Calculated properties

1. tetragonal TiSrO₃ (space group #140), F(O) center, charge +1, on the O site with 2 Ti at 1.96 Å and 4 Sr at 2.67 to 2.85 Å, atom: Sr with 11 O at 2.66 to 2.86 Å and 1 F at 2.67 Å, 2.7 Å from the defect: PBEsol ΔSCF on r2SCAN geometries (remark: such values missed their lab check, which had only other elements) Sr 3d binding energy shift with respect to the pristine bulk 0.11 eV